DFT results

orthorhombic IrNiGeSi (Pmc21, No. 26), ε_[010] = -1.5%, uniaxial | BLYP | DOS near E_F (about ±0.2 eV) 0.329 states/eV per atom
NbPtS4 (P2/m) | LDA | DOS near E_F (about ±0.2 eV) 0.608 states/eV per atom
TiPt3Si3Ge (Pm), -1% uniaxial strain along [010] | PBE | DOS near E_F (about ±0.2 eV) 0.550 states/eV per atom
cubic Hg3Bi2 intermetallic (Pn-3m, No. 224) | PBE (remark: doubtful) | DOS near E_F (about ±0.2 eV) 0.541 states/eV per atom
SnSi2Ge3 (P3m1), +0.8% uniaxial strain along [1-100] | PBE+SOC | DOS near E_F (about ±0.2 eV) 0.027 states/eV per atom
monoclinic NaNiSe2 (sodium nickel selenide) (C2/c, No. 15) | LAK | DOS near E_F (about ±0.2 eV) 0.594 states/eV per atom
Ti2VWMn4 (R-3m) | revPBE | DOS near E_F (about ±0.2 eV) 0.544 states/eV per atom | spin polarization P close to the Fermi level -29.86 % | maximum local spin moment 0.282 Bohr magnetons
tetragonal Sr2RhO4 (strontium rhodium oxide) (I4/mmm, No. 139), under 9 GPa | PBE | DOS near E_F (about ±0.2 eV) 0.433 states/eV per atom | spin polarization P close to the Fermi level -35.14 % | maximum local spin moment 0.609 Bohr magnetons